At the r2SCAN level, the (110) surface of Sc2FeRh5B2 (P4/mbm) (ending in half a plane of Fe over ScRh2) shows a surface energy of 2.3 J m⁻².
According to r2SCAN, the Cs₂In₂O₁₆Te₆(111̄) surface (P1̄, no. 2) (terminated by O over O (out of CsO₂), CsO (out of CsO₂) and Te) has a surface energy of 0.5 J m⁻².